DFT results

gas-phase electron-impact dissociative ionization RuH2(PF3)3 + e⁻ → RuH2(PF3)2⁺ (rearranged) + PF3 + 2e⁻
functional: PBE0-D3(BJ)//ωB97X-D3(BJ)
remark: not checked against measurements
thermodynamic energy threshold E_thr at 0 K: 10.06 eV

InGaZnO4 (amorphous, low density, 5.24 g/cm³), In atom (with a share of the trapped electrons; neighbours O at 2.13, 2.22 and 2.32 Å; nearest metal Zn at 2.65 Å; 1.7 Å from the defect) at an O vacancy (charge 0; the missing O was bonded to 1 In and 2 Zn; nearest metals In at 1.7 Å, Zn at 1.7 Å, Zn at 2.9 Å, Ga at 3.1 Å and Ga at 3.3 Å)
functional: LAK ΔSCF on r2SCAN geometries
remark: not checked against measurements; a learned potential made the glass
ΔE_B(In 3d) with respect to the pristine-film In average: -0.17 eV

clean Ru(0001) surface, reaction PhCOOH → C7H5O2* + H* (by C-H scission; PhCOOH = benzoic acid), 1.01 nm² of surface per supercell
functional: r2SCAN+rVV10
remark: not checked against measurements
reaction energy to the adsorbed products, relative to the separated reactants: -3.17 eV

4H-silicon carbide, Cr substitutional on Si, 4H polytype, charge +1, spin 1/2, on the hexagonal site of Si, about C1 symmetry, nucleus: Si with 4 C at 1.87 to 1.91 Å, 3.1 Å from the atom with the most spin, the higher in isotropic coupling's size of 2 such
functional: PBEsol on HSE06 geometries
remark: the isotropic part lacks core polarization
A_iso(²⁹Si): -15.4 MHz
anisotropic ²⁹Si hyperfine constant b (A∥ = a + 2b): -2.54 MHz

bare NiAl(110), Ti atom (in I3Ti; bonded to 3 I, and to Ni of the surface) of reacted TiI4 (split into I3Ti (on Ni) and I (on Al and Ni)), coverage 1.08 per nm²
functional: RPBE ΔSCF on r2SCAN+rVV10 geometries
remark: its lab check passed, but had no case like this; its calibration, in a metal, may not carry over; other products may be lower; less sure for a transition metal in a compound
Ti 2p3/2 core-level binding energy (CLBE, Fermi-level reference, aligned to one measured peak): 454.82 eV

a shorted capacitor of wurtzite AlN (0001) between W(110) electrodes, 10 cation planes thick, bcc W strained to fit the film, abrupt single-domain model
functional: PBEsol on r2SCAN+rVV10 geometries
remark: the same calculation in r2SCAN+rVV10 missed its lab check; includes any change in the interface's bonding
change in the interfacial barrier E_C − E_F on ferroelectric switching (P away from minus toward the electrode): -0.82 eV

antipolar Pbca-Hf0.5Zr0.5O2 with 6.25% of the host cations replaced by cerium, on a (111) polar-phase template at +2% epitaxial strain, in its own energetically favored orientation, one Hf15Zr15Ce2O64 quasirandom configuration
functional: r2SCAN meta-GGA
remark: not checked against measurements
computed band gap (counting any defect levels): 2.30 eV

Σ51 (117)[1-10] symmetric tilt grain boundary in diamond-cubic C
functional: r2SCAN meta-GGA
remark: a lower structure may exist
maximum interstitial hole radius (hole center to nearest nucleus): 1.98 angstrom

neutral Cr atom interacting with a neutral Au atom in vacuum, lowest electronic state found, relative to the separated-atom limit
functional: scalar-relativistic ωB97M-V
remark: not checked against measurements
V(r = 2.2 Å): -1.463 eV

amorphous hydrogenated silicon carbide (a-SiC:H) containing 42 at.% hydrogen (Si40C44H60 model), reaction Si-C + H2 → Si-H + H-C of one molecule with one Si-C bond, for cleavage of one typical 1.88 Å bond between the attacked Si center with 1 H and 3 C ligands and a leaving C connected to 2 H and 2 Si at 108, 111 and 112 degrees to that bond
functional: r2SCAN+rVV10
remark: barely checked against measurements; the glass is a bond-switching model; other bonds change too; probably about 0.2 eV too low, to judge by coupled cluster on molecules
E(TS) − E(free molecule) − E(empty glass): 2.76 eV
E_a (from the molecule's lowest state next to the bond): 2.56 eV

gas-phase RhCl(CO)2···Al(C2H5)3 adduct formed prior to ligand exchange to Rh(C2H5)(CO)2 and Al(C2H5)2Cl, spin multiplicity 1
functional: ωB97X-D3(BJ)
S − ΣS(free reactants) at 298 K, 1 bar: -201.2 J/(mol K)
length of the additional Rh-Al bond between the two reactants: 2.39 angstrom
Rh-Al Mayer bond order (extra bond between the reactants): 0.57
Hirshfeld group charge Q of the atoms originating from the first reactant: 0.00 e

SiCl2 adsorbate on the silicon-terminated (111) face of CoSi2 already covered by 16.1 additional silicon atoms per square nanometer, slab area 1.12 × 10⁻¹⁴ cm² per cell
functional: rev-vdW-DF2
remark: this method missed its lab check on clean surfaces
energy of adsorption (negative = exothermic): -1.71 eV
weakening of adsorption relative to the clean surface (positive if weaker): 0.55 eV

Ti (titanium) (P63/mmc, hexagonal), open step along [1-100] on the (0001) surface, unreconstructed monatomic steps, vicinal (11-24) surface, terrace width 2.9 Å, averaged over the two alternating steps
functional: r2SCAN+rVV10 on rescaled PBEsol geometries
remark: this method missed its lab check; run without spin, though a magnetic state lies lower
formation energy per step-edge period: 681 meV
ledge energy per unit length: 134.3 meV/Å

the (-211) twin boundary in monoclinic HfO2
functional: HSE06 hybrid DFT
remark: from thin grains and few k-points, so it can be tenths of an eV off; the two grains' band edges are offset, which narrows the gap
computed energy gap E_g: 5.52 eV
highest occupied level vs. bulk VBM: 0.15 eV
E_LUL − E_CBM,bulk: 0.15 eV

loss of O⁻ from gaseous ZrOI2⁻ to give ZrI2
functional: ωB97M-V//ωB97X-D3(BJ)
remark: not checked against measurements
fragmentation energy at 0 K: 8.40 eV

a-SiO2, one NO molecule, guest at the saddle point in one glass model's migration bottleneck, inside a ring with 7 Si and 7 O members, centred 2.07 Å from the nearest atom before gas insertion, tightest contact N to O 2.58 Å
functional: r2SCAN+rVV10
remark: a learned potential made the glass; the search can miss sites where the gas takes an electron or reacts
highest harmonic eigenfrequency of the guest with the glass immobilised: 1960 cm⁻¹
harmonic wavenumber ν̃ of the 2nd highest guest mode in a rigid glass matrix: 250 cm⁻¹
3rd highest harmonic frequency from the guest-only partial Hessian: 210 cm⁻¹
rigid-host harmonic frequency ω of guest mode 4 (in descending order of frequency): 170 cm⁻¹
rigid-host harmonic frequency ω of guest mode 5 (in descending order of frequency): 130 cm⁻¹